Calculated properties

HSE predicts that a defect pair of a Zn-on-Al substitution and a Mg-on-Al substitution in sapphire (Al2O3) (charge -1, spin 1/2, about C1 symmetry, nucleus: Zn with 6 O at 1.92 to 2.13 Å, part of the defect, 2.08 Å from the atom with the most spin) (remark: HSE06, which gave the structure, may spread the hole too far; the isotropic part lacks core polarization) has an isotropic hyperfine coupling constant of ⁶⁷Zn of -53.2 MHz and an axial component (A∥ − A_iso)/2 of the ⁶⁷Zn hyperfine tensor of 14.0 MHz.
r2SCAN+rVV10//rev-vdW-DF2 gives the surface reaction SiH2Cl2* → SiH2Cl* + Cl* on silicon-terminated NbSi2(10-12) precovered with 7.8 CH3O/nm² (in-plane cell area 1.53 nm²) (remark: not checked against measurements; the surface itself rearranges; an adsorbed state may be short-lived; it may split as it lands; the layer rearranges into a higher form than its reference, and a lower one may exist) a ΔrE for separately adsorbed species of 0.34 eV.
HSE gives a defect pair of substitutional Se and substitutional Au in diamond cubic Si (space group Fd-3m, #227) (charge +2, spin 1/2, about Cs symmetry, nucleus: Se with 3 Si at 2.43 Å and 1 Au at 2.71 Å, part of the defect, 4.18 Å from the atom with the most spin) an integrated spin magnetization in the atom's Voronoi volume of 0.008 electrons, a local s-channel spin population (PAW-sphere projection) of -0.001 electrons, an integrated p spin density inside the atomic PAW sphere of -0.001 electrons and an integrated d spin density inside the atomic PAW sphere of 0.002 electrons.
harmonic transition-state theory on rev-vdW-DF2 predicts that loss of one H atom from adsorbed HCHO to the surface, forming HCO* and H*, on Al-terminated NiAl(100) (remark: this method missed its lab check on barriers) has a log10 of the forward rate coefficient in s⁻¹ at 200 °C of 6.3, a log10 of the forward rate coefficient in s⁻¹ at 300 °C of 7.6, a log10 of the forward rate coefficient in s⁻¹ at 400 °C of 8.4, a 300 °C reverse rate constant per site at unit coverages, log10(k/s⁻¹) of 3.9 and a log10 of the reaction probability per gas-surface collision at 300 °C of 0.0.
r²SCAN predicts that one excess Pt atom in hexagonal WC (space group P-6m2, #187) (on a C site, having kicked out the C atom) has a QTAIM atomic charge q(Pt) of -0.78 e, a Pt magnetic moment of 0 μB, a defect relaxation volume of 21.1 Å^3, a closest Pt-C contact of 1.99 Å and a closest Pt-W contact of 2.37 Å.
HSE predicts that an Ag-on-Mg substitution in orthorhombic ordered Mg0.5Zn0.5O (space group Pmc21, #26) (atomically ordered alloy) has a highest stable defect charge state of 1 e and a lowest stable defect charge state of -1 e.
HSE predicts that a defect pair of a B-on-Si substitution and an Al-on-Si substitution in tetragonal HfSiO4 (space group I41/amd, #141) (charge -1, spin 1/2, about Cs symmetry, nucleus: B with 4 O at 1.45 to 1.62 Å, part of the defect, 1.62 Å from the atom with the most spin) (remark: in a test radical the isotropic part was over 25% off the all-electron value) has a ¹¹B isotropic HFCC of -13.7 MHz and a dipolar hyperfine coupling T of ¹¹B (A∥ = a_iso + 2T) of 2.88 MHz.
r²SCAN predicts that a Ga atom (neighbours O at 1.82, 1.83, 1.83 and 1.98 Å; nearest metal Ga at 3.00 Å; 4.38 Å from the defect) at an O vacancy with one H 3.2 Å away (charge 0; as H on metal; the missing O was bonded to 2 Ga and 1 Zn; the metals nearest to the vacant site are Ga at 1.6 Å, Zn at 1.7 Å, Zn at 2.6 Å, Ga at 3.1 Å and Ga at 3.2 Å) in amorphous Ga-Zn mixed oxide with a molar Ga-to-Zn ratio of 1:1 (remark: not checked against measurements; a learned potential made the glass; this method's Ga and In couplings were 30 to 70% too small in two measured radicals; the isotropic part lacks core polarization; this form is never the stable one in HSE06) has a ⁶⁹Ga isotropic hyperfine coupling constant of 22.5 MHz, a smallest-magnitude ⁶⁹Ga A-tensor principal value of 20.9 MHz, a principal value of A(⁶⁹Ga) with the second-largest magnitude of 21.1 MHz and a largest-magnitude ⁶⁹Ga A-tensor principal component of 25.5 MHz.
CCSD(T)//ωB97X-D3(BJ) gives the dissociation of gaseous HfCl4(CO) into HfCl4 and CO (remark: not checked against measurements) a bond cleavage energy at 0 K of 0.22 eV.
r2SCAN+rVV10 predicts that the band of the C-H stretch of CH bonded to two C and Hf (5 modes per cell) at the reacting site before the step O-H* + (O)2Hf(C5H5)(NMe2)* → (O)3Hf(C5H5)* + HNMe2 (earlier: HfCp(NMe2)3 binds at O-H and loses NMe2 as HNMe2, then the grafted group loses NMe2 as HNMe2 to another O-H) on a-SiO2 surface at a coverage of 4.1 OH/nm² (in-plane cell area of 1.5 nm²) (remark: such values missed their lab check in r2SCAN+rVV10; one small patch, and a learned potential made the glass) has a mean harmonic wavenumber weighted by IR intensity of 3219 cm-1, an anharmonicity-corrected wavenumber (Morse model) of 3094 cm-1 and an ω_harm (D in place of H) of 2387 cm-1.
HSE06+D3(BJ) gives the oxygen vacancy with an added hydrogen atom near the interface of amorphous Al2O3 deposited on monolayer MoS2 (depth in a-Al2O3 = 1.5 Å, relative to interface 1) (remark: one site in one model) a net spin moment of the cell at charge +1 of 0.00 μB, a distance from the H atom to its nearest bonded neighbor, Al, in the +1 charge state of 1.700 Å and an IAO charge of the H atom, charge state +1 of -0.29 e.
LAK on r2SCAN geometries predicts that an O atom (bonded to 3 In and 1 Zn; 3.75 Å from the defect) at an O vacancy (charge 0; the missing O was bonded to 3 In and 1 Zn; nearest metals In at 2.0 Å, In at 2.2 Å, In at 2.5 Å, Zn at 3.3 Å and In at 3.5 Å) in amorphous In-Zn mixed oxide with a molar In-to-Zn ratio of 5:1 (remark: such values missed their lab check; a learned potential made the glass; it may ionize in a larger cell) has a ¹⁷O NMR quadrupolar coupling parameter C_Q of 2.33 MHz.